Simulation summary

* CuScW2O8 in P-1, #2, (010) surface, top layer half a plane of Cu, then O, from the bulk band edges: DFT-HSE06 electron affinity 4.28 eV
* CuGa6Sb7Te8Cl24 in P-1: r²SCAN+rVV10 formation energy -0.96 eV/atom
* Lu2Cr2C3 in C2/m, #12, (100) surface, top layer half a plane of C, then Lu: DFT-r2SCAN tensile surface stress averaged over directions 1.0 N/m
* Sc2SeS2 in Immm, #71, (010) surface, top layer Sc2SeS2, then Sc2SeS2, from the bulk band edges: DFT-r2SCAN ionization energy 5.94 eV